trirutile-type MgTa₂O₆, (001)-oriented surface, slab thickness = 4.6 Å | PBEsol | CBM depth below vacuum 5.8 eV
ordered Mg₀.₆Zn₀.₄O (C2/m), (100)-oriented surface, slab thickness = 8.7 Å | PBE | CBM depth below vacuum 4.1 eV
ordered Cs₂Na₀.₅Li₁.₅SiO₄ (P1) | PBE (remark: doubtful) | hole effective mass (harmonic mean over directions) 4.517 mₑ
wurtzite AlN, cadmium-on-aluminum substitution, site fraction 1/18 | PBEsol | unit-cell edge length a 3.136 angstrom | lattice parameter c 5.038 angstrom | avg. dopant–NN distance (4 neighbors) 2.164 angstrom | lattice volume change on a per-atom basis 2.571 %
Ti₃VC₂N₂ (R3m) | PET-OMAD-S (machine-learned potential) | incompressibility 261 GPa
BaHfSbBi (R3m), neutral antimony vacancy defect, calculated in a cell of 28 atoms | PBE | N(E) within ~0.4 eV of EF 0.406 states/eV per atom
IrCoGeSi (P2₁), (001)-oriented surface, slab thickness = 4.8 Å | r²SCAN | theoretical band gap Eg 0.0 eV
ordered W₀.₂₅Mo₀.₇₅S₂ (Pm) | MACE-MPA-0 (machine-learned potential) (remark: doubtful: it includes the strain energy of another functional's geometry) | formation energy per atom -0.7 eV/atom
AlGa3O6 (Cm) | PBE (remark: doubtful: it includes the strain energy of another functional's geometry) | energy relative to the composition-weighted average of Ga₂O₃ and Al₂O₃ in their C2/m forms 13.89 meV/atom
PbZrTe₃ (R3m) | rev-vdW-DF2 | unit-cell edge length a 4.095 angstrom | lattice parameter c 33.28 angstrom
L12 LaSn₃ (Pm3̄m), neutral lanthanum vacancy defect, calculated in a cell of 32 atoms | PBEsol | mean outward NN displacement Δr around the defect -0.145 angstrom | largest displacement magnitude among host-lattice atoms 0.145 angstrom
ordered BaZr₀.₅Ti₀.₅O₃ (Fm3̄m), neutral barium vacancy defect, 40-atom supercell, elemental reference states | PBE (remark: doubtful: it includes the strain energy of another functional's geometry) | defect formation energy 8.2 eV
TiPtNiAl₃ (Amm2), (010)-oriented surface, slab thickness = 5.8 Å | PBEsol | average nearest-neighbor distance 2.582 angstrom | slab thickness between the outermost nuclei 4.146 angstrom | shortest interatomic distance d_min 2.459 angstrom
ordered Sc₀.₁₂₅Ga₀.₁₂₅Al₀.₇₅N (F4̄3m) | MACE-MPA-0 (machine-learned potential) | incompressibility 177 GPa
B20 NiSi (P213), (001) surface, 8.9 Å film | PET-OMAD-S (machine-learned potential) | γ_surf 1.0 J m-2
PbSiC2 (P3m1), (11-20) surface, 5.1 Å film | PET-OMat-S+D3(BJ) (machine-learned potential) | γ_surf 1.1 J m-2